{"formula": "Sc2Cu4Ga3", "sg": "Cmce", "xc": "r2SCAN", "average Bader volume of Sc [Å³]": 11.7, "average Bader volume of Cu [Å³]": 15.8, "average Bader volume of Ga [Å³]": 16.6}